At the SevenNet-l3i5 (machine-learned potential) level, YSc4Hf [Amm2] shows a lowest zone-center optical phonon frequency (negative if imaginary) of 64.47 cm⁻¹. At the MGGAC level, a neutral Tl interstitial (Tl_i) in YTlGeBr6 [P312] (27-atom host supercell) shows a net μ_spin per cell of 0.996 μ_B and a largest local magnetic moment (spin contribution) of 0.145 μ_B. According to HSE06, ScNiZnAl [Imm2] has a calculated energy band gap of 0.00 eV. At the PBEsol level, V3Ru4Zn (11-20) [R-3m] (8.4 Å thick layer) shows a work function Φ of 4.90 eV. According to N12-SX, alpha-uranic oxide (10-10) [P-3m1] (13.0 Å thick layer) (remark: doubtful: the step to a band edge, which was taken from another method's bands, may not hold here) has an E_vac − E_CBM of 4.72 eV. According to GFN1-xTB (tight binding), SnSi3CGe3 [Pmm2] has an electronic density of states near the Fermi level (within about 0.4 eV) of 0.144 states/eV per atom. According to PBEsol, BaH2TeO2F4 (100) [Pmn21] (4.1 Å thick layer) has an E_vac − E_CBM of 2.02 eV. At the MACE-MPA-0 (machine-learned potential) level, substitutional Cd on the Al site (Cd_Al) (13-fold site) in TiFe2Al5 [I4/mmm] (1/20 substitution) (remark: doubtful: it relaxed to a cell whose proportions differ from the given one's by over 8%) shows a substitutional energy of 1.79 eV. At the r²SCAN+SOC level, substitutional Ga on the Ge site (Ga_Ge) (4-fold site) in La2AgCu4Ge3 [P-4m2] (1/12 substitution) (remark: doubtful: it includes the strain energy of another functional's geometry) shows a substitutional energy of 0.09 eV. According to revTPSS, substitutional Sn on the Sb site (Sn_Sb) (site 2 of 3) in Al6AsSb5 [C2] (1/20 substitution) has a calculated maximum bandgap in the neighbourhood of the Fermi energy of 0.941 eV and a calculated highest occupied to lowest unoccupied eigenvalue gap of 0.000 eV. According to HSE06, YAu (100) [Cmcm] (9.2 Å thick layer) has a calculated energy band gap of 0.00 eV. At the mTASK level, the (0001) surface of V4W [R-3m] (13.0 Å film) (remark: doubtful) shows a work function Φ of 3.16 eV. According to PBEsol, Cl substituting for O (next to 1 Ru) in Ba3CaRu2O9 [P63/mmc] (1 in 18) (remark: not the ground state) has an a-axis lattice constant of 5.891 Å, a lattice constant c of 14.62 Å, an avg. dopant–NN distance of 2.343 Å and a relative change in volume per atom of 4.160 %. According to LDA, Ge5SiC [Imm2] has an electronic density of states near the Fermi level (within about 0.4 eV) of 0.111 states/eV per atom. At the HSE06 level, a neutral Zn vacancy (V_Zn) (site 2 of 2) in zinc molybdenum oxide (ZnMoO4) [C2/m] (24-atom host supercell) shows a calculated maximum bandgap in the neighbourhood of the Fermi energy of 3.948 eV and a calculated highest occupied to lowest unoccupied eigenvalue gap of 3.948 eV. In the lab, undoped ZnMoO4 (wolframite, P2/c) shows a band gap of 3.22 eV. At the PET-OMat-S (machine-learned potential) level, DyCo2Ge2 (100) [I4/mmm] (3.9 Å thick layer) shows a specific surface energy of 1.45 J/m2. At the HSE06 level, a neutral Sr vacancy (V_Sr) (18-fold site) in Sr5Ga9 [C2/m] (42-atom supercell, Sr-rich conditions) (remark: doubtful: it includes the strain energy of another functional's geometry) shows a formation energy of 1.31 eV. According to r²SCAN+rVV10, a neutral P vacancy (V_P) in lithium manganese(II) phosphate (LiMnPO4) [Cmcm] (28-atom host supercell) (remark: not the ground state) has a calculated maximum bandgap in the neighbourhood of the Fermi energy of 0.848 eV and a calculated highest occupied to lowest unoccupied eigenvalue gap of 0.049 eV. According to r2SCAN, the (010) surface of TaO2 [P21/c] (4.8 Å film) has an E_vac − E_CBM of 4.22 eV. At the LDA level, a free-standing 2D crystal of TiSn4S9Se [Cm] (2 ML) shows an E_vac − E_CBM of 6.06 eV. According to PBEsol, La4Pt3Au [Pmm2] has an electronic density of states near the Fermi level (within about 0.4 eV) of 0.754 states/eV per atom. At the r2SCAN level, HfZrAg [P4/nmm] shows a formation energy of -0.03 eV per atom. According to r2SCAN, a thin (10-10)-oriented layer of Ni6Zn2Ge (around 12 Å in thickness, indices relative to the ordered structure's axes, outermost Ni exchanged for Pd) has a work function Φ of 4.84 eV. At the PET-OMat-S (machine-learned potential) level, a neutral Pd vacancy (site 2 of 4) in Ta2VPd9 [P4/mmm] (24-atom cell, from the pure elements) (remark: not the ground state) shows a formation energy of 2.30 eV.